Computed values

chromium dinitride (P6₃/mmc) by PET-OMat-S (machine-learned potential) (remark: without LO-TO splitting) → highest phonon wavenumber at q = 0 (without LO–TO splitting) 1159 cm-1
titanium monoselenide (P6₃/mmc), uniaxial strain ε = -0.5% along [0001] by HSE06 (remark: without LO-TO splitting) → highest phonon wavenumber at q = 0 (without LO–TO splitting) 282 cm-1